Calculations on intermetallic Ba2Ca3Pd2 in C2/m with DFT-r2SCAN yield a ρλ along the worst axis of 47.9 ×10⁻¹⁶ Ω m².

With r2SCAN+rVV10, we obtain for intermetallic Ba2Au in C2/m a ρλ along the worst axis of 69.5 ×10⁻¹⁶ Ω m².

With DFT-r2SCAN, we obtain for ordered Sr1.5Ca0.5Au in C2/m a ρλ along the worst axis of 41.2 ×10⁻¹⁶ Ω m² and a current spin polarization of 1 %.

Calculations on BaSr2Mg in P4mm with DFT-r2SCAN yield a ρλ along the worst axis of 91.6 ×10⁻¹⁶ Ω m² and a current spin polarization of 8 %.

Calculations on intermetallic Ba2MgAu in R3m with r2SCAN+rVV10 yield a ρλ along the worst axis of 50.7 ×10⁻¹⁶ Ω m².

Calculations on intermetallic Ca4AgZn2 in I4/mmm with DFT-r2SCAN yield a ρλ along the worst axis of 18.3 ×10⁻¹⁶ Ω m².

With DFT-r2SCAN, we obtain for intermetallic Ba3Sr2Ag in Immm a ρλ along the worst axis of 53.6 ×10⁻¹⁶ Ω m².

With DFT-r2SCAN, we obtain for intermetallic MnFe2Al3 in Pmmm a ρλ along the worst axis of 25.0 ×10⁻¹⁶ Ω m².

With DFT-r2SCAN, we obtain for intermetallic Sr2CaZn in P4mm a ρλ along the worst axis of 33.0 ×10⁻¹⁶ Ω m² and a current spin polarization of 3 %.

With DFT-r2SCAN, we obtain for the strontium gold phosphide Sr8Au2P in P-1 a ρλ along the worst axis of 125 ×10⁻¹⁶ Ω m².

Calculations on intermetallic Sr6Au2Ga in Fmmm with r2SCAN+rVV10 yield a ρλ along the worst axis of 60.2 ×10⁻¹⁶ Ω m².

With r2SCAN+rVV10, we obtain for the strontium zinc nitride Sr4ZnN in C2/m a ρλ along the worst axis of 144 ×10⁻¹⁶ Ω m².

Calculations on intermetallic FeNiRh4In2 in P4/mmm with DFT-r2SCAN yield a ρλ along the worst axis of 30.3 ×10⁻¹⁶ Ω m² and a current spin polarization of 89 %.

Calculations on PTe2Y4Zn in P2/m with r2SCAN+rVV10 yield a ρλ along the worst axis of 41.4 ×10⁻¹⁶ Ω m².

Calculations on intermetallic Y2ZrNi2 in Immm with DFT-r2SCAN yield a ρλ along the worst axis of 25.6 ×10⁻¹⁶ Ω m².

Calculations on Ti2CoAl in I4/mmm with DFT-r2SCAN yield a ρλ along the worst axis of 31.9 ×10⁻¹⁶ Ω m² and a current spin polarization of 27 %.

With r2SCAN+rVV10, we obtain for intermetallic Sr8PdZn2 in C2/m a ρλ along the worst axis of 65.1 ×10⁻¹⁶ Ω m².

Calculations on the lanthanum aluminum germanide La2AlGe in Amm2 with DFT-r2SCAN yield a ρλ along the worst axis of 68.6 ×10⁻¹⁶ Ω m².

Calculations on Ba4Rh in P2/m with r2SCAN+rVV10 yield a ρλ along the worst axis of 35.5 ×10⁻¹⁶ Ω m² and a current spin polarization of -9 %.

With DFT-r2SCAN, we obtain for MgNb2Se4 in C2/m a ρλ along the worst axis of 100 ×10⁻¹⁶ Ω m².

Calculations on intermetallic BaCa2Zn in Immm with DFT-r2SCAN yield a ρλ along the worst axis of 29.4 ×10⁻¹⁶ Ω m².

Calculations on Ba4MgCd in P4/mmm with DFT-r2SCAN yield a ρλ along the worst axis of 140 ×10⁻¹⁶ Ω m².

Calculations on intermetallic Ba2Ni2Zn in C2/m with r2SCAN+rVV10 yield a ρλ along the worst axis of 53.8 ×10⁻¹⁶ Ω m².

With DFT-r2SCAN, we obtain for intermetallic Ba2SrGa in P4/mmm a ρλ along the worst axis of 649 ×10⁻¹⁶ Ω m².